Task: estimate the r2SCAN molecular dynamics result for one impact of a neutral 25 eV F atom on freestanding 1LG (0° incidence along the surface normal, b = 1.10 Å and b = 1.11 Å for two top-layer C atoms, T_s = 0 K) (remark: one trajectory, not a mean).
Answer: closest approach of the projectile to any C atom 1.30 Å and greatest recoil energy of any of the slab's C atoms 3.50 eV